## rhombohedral SnIn4S8 (R3m, #160), antimony replacing sulfur (next to 2 In and 1 Sn), site fraction 1/16
PBE0 results
remark: doubtful: the moment doesn't fit the electron count, so bands are partly filled on this k-mesh
calculated gap between filled and empty levels: 0.000 eV
net spin moment of the cell: 0.751 μB
largest spin moment on one atom: 0.203 μB